DFT results

When Zr(Hf)–Lu(Hf) in monoclinic HfO2 [P21/c] (charge +1, spin 1, about C1 symmetry, nucleus: Hf with 7 O at 2.04 to 2.20 Å, 2.11 Å from the atom with the most spin) is calculated with r2SCAN on HSE06 geometries, the net spin on the atom (in its Voronoi cell) is -0.017 electrons. We ran PBEsol on HSE06 geometries on Na(i)–Au(Si) in Si (charge +1, spin 1/2, about Cs symmetry, nucleus: Si with 4 Si at 2.35 to 2.36 Å, 3.77 Å from the atom with the most spin, mean of 2 alike) (remark: the ground state is unsure) and found that its net spin on the atom (in its Voronoi cell) is 0.030 electrons. We ran r2SCAN on HSE06 geometries on the point defect Os(Si) in 4H-SiC (4H polytype, charge +2, spin 1, on the quasi-cubic site of Si, about C3v symmetry, nucleus: C with 1 Os at 1.94 Å and 3 Si at 1.94 Å, 1.94 Å from the atom with the most spin) and found that its net spin on the atom (in its Voronoi cell) is 0.095 electrons.